## O9Sr4Ta2 (space group P63/m), free holes
r2SCAN with spin–orbit coupling results
remark: The holes are so heavy that they may hop rather than move in bands, which the calculation assumes
Seebeck coefficient at 300 K (doping 1e+18 per cm³): 756 μV/K
Seebeck coefficient at 300 K (doping 1e+19 per cm³): 558 μV/K
Seebeck coefficient at 300 K (doping 1e+20 per cm³): 359 μV/K
Seebeck coefficient at 300 K (doping 1e+21 per cm³): 161 μV/K

## Sb3ZnZr5 (space group P63/mcm)
DFT-r2SCAN results
mean linear thermal expansion at 300 K: 9.2 ppm/K
mean linear thermal expansion from 300 to 1000 K: 9.6 ppm/K
fully quasi harmonic thermal expansion at 300 K: 9.6 ppm/K
electrons part of thermal expansion: 0.1 ppm/K
mean Gruneisen parameter at 300 K: 1.74
thermal pressure at 300 K: 3.3 MPa/K

## Ba2CaAl2As4 (space group C2/m)
r2SCAN and r2SCAN+rVV10 results
static dielectric constant: 16.7

## Ba3S2Se (space group P-3m1)
DFT-HSE06 results
electronic permittivity: 4.42
refractive index: 2.10
birefringence: 0.002
reflectance below the gap: 0.126
electronic polarisability: 25.8 Å³ per formula unit